Computed values

LAK with a full core hole on r2SCAN geometries run on a-InGaZnO4 model prepared by cooling at 3 K/ps, O atom (neighbours Ga at 1.89 Å (which has 5 O), Zn at 2.11 Å (5 O), In at 2.13 Å (6 O), In at 2.25 Å (6 O)), defect-free, melt-quenched sample 8, broadened by 1 eV, energy scale aligned to the experimental peak of ZnO (remark: such values missed their lab check; a learned potential made the glass) finished: O K-edge XANES onset energy at σ = 0.25 Mb = 532.35 eV, center of mass of the O K-edge XAS spectrum between 528 and 548 eV = 538.51 eV, X-ray absorption peak energy E_p (O K edge, 1st of 3 peaks) = 533.9 eV, O K-edge XAS peak position (peak 2 of 3) = 537.6 eV, E_peak (O K-edge absorption, peak 3 of 3) = 540.6 eV